Calculated properties

Compound & Symmetry & System & Method & Remark & m$_e$* [m0] & experiment \\
\hline
Ga2SeS & P-6m2 & +2% uniaxial strain along [1-100] & GLLB-SC & - & 0.19 & - \\
TiSi$_3$C$_4$ & P3m1 & uniaxial strain ∥ [11-20]: -1.5% & DFT-LDA & - & 0.44 & - \\
Mg3Zn2O5 & C2/m & -1.5% uniaxial strain along [001] & GGA-PBE & - & 0.29 & - \\
AlB2N3 & Imm2 & +0.75% shear strain between [010] and [001] & PBE+D3(BJ) & - & 0.41 & - \\
Ba2TiZrO6 & P4/mmm & -1% uniaxial strain along [100] & LAK & - & 0.69 & - \\
GeSiO$_4$ & C2 & under biaxial strain of -0.75% in the (001) plane & DFT-LDA & - & 0.61 & - \\
perovskite KZnF3 & Pm-3m & -2.25% uniaxial strain along [001], other dimensions held & rSCAN & - & 0.46 & - \\
SnSi$_{11}$ & C2 & - & r2SCAN meta-GGA & doubtful & 0.28 & - \\
PbZnS$_2$ & P-4m2 & - & GGA-PBEsol & - & 0.34 & - \\
K$_2$AuSbCl$_6$ & Fm-3m & - & r2SCAN meta-GGA & - & 0.27 & - \\
3C-SiC & - & uniaxial strain ∥ [001]: +1.2% & WC & - & 0.29 & unstrained SiC (zincblende, F-43m): electron mass = 0.31 m_e \\
monoclinic ZrO2 & P21/c & +2.4% shear strain between [010] and [001] & GGA-PBEsol & doubtful: the differences between the cells may be largely numerical noise or rounding & 1.61 & - \\